First-principles data

formula, space group, case, functional, remark, result
ferroelectric orthorhombic HfO₂, -, chromium interstitial defect (Crᵢ), G0W0@r2SCAN + r2SCAN relaxation energies, a lower state may be missing; less sure for a partly filled d or f shell; the host's gap may be too narrow; not converged with the cell's size; not checked against measurements, (+/0) donor level above the valence band 4.88 eV
an extra Mg atom in hydrogenated amorphous silicon nitride (SiN:H) with 20% H, -, "charge 0, mean over cells", r2SCAN+rVV10 on r2SCAN geometries, not checked against measurements; the glass is a bond-switching model; the guest binds to a flaw of the glass in some cells; a lower path may be missing, energy barrier to migrate 10 Å from the most stable site 3.00 eV
scission of SiCl₂I* into SiClI* and Cl* on the (100) face of the δ phase of Ni₂Si terminated by Ni (axes b < a < c), -, -, harmonic transition-state theory on rev-vdW-DF2, this method missed its lab check on barriers; an adsorbate has partly split, "log10(k_rev/s⁻¹) at 300 °C, per site at unit coverages 7.5"
dissociation of adsorbed AlHF into AlF* and H* on Al-terminated Al₃Ti(110), -, -, rev-vdW-DF2, -, "transition-state Al–H bond length for the bond being broken 2.49 Å; imaginary frequency of the transition state (magnitude, rigid slab) 358 cm⁻¹; net Bader charge on the adsorbate in the activated complex -0.94 e; ZPVE correction to the forward barrier height -0.05 eV"
hafnon (HfSiO₄), -, "aluminum replacing silicon next to a hydrogen interstitial defect (Al_Si–Hᵢ), charge 0, C1 symmetry, local vibrational mode: the 3rd highest of 4, a bend or wag of H across its bond to O, in a phonon gap", PBEsol at r2SCAN's lattice, "its lab check passed, but had no case like this", harmonic wavenumber ν̃ 796 cm⁻¹
diamond cubic Si, "Fd3̄m, cubic", "nitrogen substitutional (NSi), net spin 0 μB at charge +1 and 1 μB at charge 0", HISS, such values missed their lab check, "Franck–Condon energy EFC in final charge state +1, from the ground-state geometry of initial charge state 0 0.44 eV; Franck–Condon energy EFC in final charge state 0, from the ground-state geometry of initial charge state +1 0.53 eV"
gas-phase reaction BH2I → BI + H2, -, -, PBE0-D3(BJ), the same calculation in ωB97M-V missed its lab check on main-group barriers, "one-step enthalpy of activation, 298 K 352.7 kJ/mol; S(TS) − S(reactants) at 298 K and 1 bar, single step 8 J/(mol K)"
an N dangling bond (backed by two Si) near the interface of nitrided SiO2 on Si(110), -, 0.2 Å into the Si from interface 2, HSE, one site in one model; the defect moves or rebonds away from this site; this method missed its lab check, "Fermi contact coupling of 29Si at the atom carrying the most spin, charge state 0 -310.6 MHz"
gas-phase reaction GeCl4(py) → GeCl4 + pyridine, -, py: pyridine, PBE0-D3(BJ), not checked against measurements, "reaction enthalpy for bond cleavage at 298 K 15.3 kJ/mol; reaction entropy ΔSr (298 K, 1 bar) 151 J/(mol K)"
a-InGaZnO₄, -, "Zn atom (bonded to 4 O; 2.62 Å from the defect) at an O vacancy holding one H (charge +1; as H on metal; the missing O was bonded to 1 Ga and 3 Zn; nearest metals Zn at 1.8 Å, Zn at 1.9 Å, Zn at 2.6 Å, Ga at 3.0 Å and In at 3.4 Å)", r²SCAN, "not checked against measurements; a learned potential made the glass; without the cell's charged background, about 0.2 eV higher per unit of positive charge; with the core hole its sign may differ", "initial-state ΔBE(Zn 1s) vs. the Zn mean in the defect-free film 0.46 eV; Zn 1s binding energy shift without final-state effects, relative to the same atom in the absence of the defect 0.26 eV"
gaseous AlH2Et, -, name: ethyldihydridoaluminium, B2GP-PLYP-D3(BJ)//ωB97X-D3(BJ), -, VIE 9.83 eV; adiabatic ionization energy 8.85 eV
α-cristobalite SiO₂(101) slab bearing 4.9 single silanols (≡Si-OH) per square nanometer of surface, -, "cell's unreacted O-H bonds (5, held in place) around the step O-H* + Ru(EtCp)(dmpd) → O-Ru(EtCp)* + Hdmpd (dmpd = 2,4-dimethylpentadienyl), 1.6 nm² cell", PBEsol Born charges, "not checked against measurements; rough, from few k-points", total integrated IR intensity of their stretching bands before the step (out-of-plane polarization) 34 km/mol